First-principles data

## monoclinic VPt$_{4}$Pd$_{2}$ (space group No. 12), neutral antisite vanadium on the palladium sublattice, 28-atom supercell
PBEsol results
N(E) within ~0.4 eV of E$_{F}$: 1.005 states/eV per atom

## hexagonal ordered Ta$_{0.6}$Nb$_{0.4}$N (space group No. 187), carbon substitutional on nitrogen (C$_{\mathrm{N}}$) (next to 6 Nb), 6.67% C-doped
r²SCAN+rVV10 results
N(E) within ~0.4 eV of E$_{F}$: 0.203 states/eV per atom

## triclinic Mg$_{9}$AlPd$_{4}$Cu$_{2}$ (space group No. 1), near pair
rMS-RPBEl results
N(E) within ~0.4 eV of E$_{F}$: 0.331 states/eV per atom

## hexagonal ZrFeGa (space group No. 189)
LDA results
N(E) within ~0.4 eV of E$_{F}$: 0.959 states/eV per atom

## tetragonal Ta$_{2}$Se (space group No. 129)
rev-vdW-DF2 results
N(E) within ~0.4 eV of E$_{F}$: 0.601 states/eV per atom

## cubic Co$_{7}$Al (space group No. 225)
HISS results
remark: doubtful: the cells may be in different spin or electronic states, so their differences needn't come from the stated change
N(E) within ~0.4 eV of E$_{F}$: 0.264 states/eV per atom
degree of spin polarisation around E$_{F}$: -17.83 %
maximum local spin moment: 1.743 μB

## FePtNi2 (space group P4/mmm), Pd substituting for Ni, 1 in 16
r2SCAN results
N(E) within ~0.4 eV of E$_{F}$: 0.631 states/eV per atom
degree of spin polarisation around E$_{F}$: -59.58 %
total spin moment per cell: 41.45 μB
maximum local spin moment: 3.318 μB

## Y8As3Te4Se (space group R-3m), neutral Y vacancy (next to 3 As and 3 Te), 32-atom cell
PBEsol results
N(E) within ~0.4 eV of E$_{F}$: 0.336 states/eV per atom

## orthorhombic V$_{2}$FeGa (space group No. 40), neutral vanadium vacancy (Vac$_{\mathrm{V}}$) (site 2 of 2), 32-atom supercell
r2SCAN results
N(E) within ~0.4 eV of E$_{F}$: 0.814 states/eV per atom

## tetragonal Hf$_{5}$CN$_{4}$ (space group No. 139), neutral nitrogen vacancy (V$_{\mathrm{N}}$) (site 1 of 2), 50-atom supercell
r2SCAN results
N(E) within ~0.4 eV of E$_{F}$: 0.264 states/eV per atom

## cubic Ba$_{2}$SnBiO$_{6}$ (space group No. 225)
r²SCAN-L results
N(E) within ~0.4 eV of E$_{F}$: 0.110 states/eV per atom

## orthorhombic AuCl$_{2}$ (space group No. 64)
LDA results
N(E) within ~0.4 eV of E$_{F}$: 0.538 states/eV per atom

## tetragonal RuPt$_{2}$NiAl$_{4}$ (space group No. 139), neutral antisite nickel on the ruthenium sublattice (Ni$_{\mathrm{Ru}}$), 32-atom supercell
WC results
N(E) within ~0.4 eV of E$_{F}$: 0.388 states/eV per atom

## monoclinic Ca$_{3}$Mg$_{2}$Ag (space group No. 12)
SG4 results
N(E) within ~0.4 eV of E$_{F}$: 0.780 states/eV per atom

## orthorhombic Hf$_{3}$Nb$_{3}$Pd$_{4}$Al$_{6}$ (space group No. 38)
HSE12s results
N(E) within ~0.4 eV of E$_{F}$: 0.427 states/eV per atom
ΔE$_{mix}$ vs. P$\bar{6}$2m Hf$_{3}$Pd$_{2}$Al$_{3}$ and P$\bar{6}$2m Nb$_{3}$Pd$_{2}$Al$_{3}$: 19.11 meV per atom

## cubic TaRhNi$_{4}$ (space group No. 216), neutral antisite tantalum on the nickel sublattice (Ta$_{\mathrm{Ni}}$), 24-atom supercell
LDA results
N(E) within ~0.4 eV of E$_{F}$: 0.947 states/eV per atom

## Ruddlesden-Popper Sr$_{3}$Mn$_{2}$O$_{7}$
PBEsol results
remark: not the ground state
N(E) within ~0.4 eV of E$_{F}$: 0.310 states/eV per atom
degree of spin polarisation around E$_{F}$: 89.86 %
maximum local spin moment: 2.423 μB

## Y3Au2Ga (space group P4/mmm), Ca substituting for Y (next to 4 Au and 4 Ga), 1 in 12
r²SCAN+D3(BJ) results
N(E) within ~0.4 eV of E$_{F}$: 0.530 states/eV per atom

## W2As3 (space group C2/m), Ir substituting for W (8-fold site), 1 in 12
vdW-DF2 results
N(E) within ~0.4 eV of E$_{F}$: 0.390 states/eV per atom

## Ca2PdCuP2 (space group P-6m2), neutral Ca vacancy, 24-atom cell
AM05 results
N(E) within ~0.4 eV of E$_{F}$: 0.462 states/eV per atom

## orthorhombic Sc$_{5}$Pd$_{2}$As (space group No. 69), neutral scandium self-interstitial (Sc$_{\mathrm{i}}$), 32-atom supercell
r2SCAN results
N(E) within ~0.4 eV of E$_{F}$: 0.858 states/eV per atom

## hexagonal Sc$_{5}$Bi$_{3}$S (space group No. 193), tungsten substitutional on bismuth (W$_{\mathrm{Bi}}$), 16.7% W-doped
HSE06 results
N(E) within ~0.4 eV of E$_{F}$: 0.417 states/eV per atom

## tetragonal Rh$_{3}$Cu (space group No. 139), neutral copper vacancy (V$_{\mathrm{Cu}}$), 32-atom supercell
PBEsol results
N(E) within ~0.4 eV of E$_{F}$: 1.218 states/eV per atom

## rocksalt TaC (space group No. 225), scandium substitutional on tantalum (Sc$_{\mathrm{Ta}}$), 1 of 27 replaced
HSE06 results
N(E) within ~0.4 eV of E$_{F}$: 0.233 states/eV per atom